Calculations on the CoPd₂Pt₂(0001) surface (R-3m) with RPBE yield a non-dissociative O₂ adsorption energy with the RPBE functional of -0.29 eV.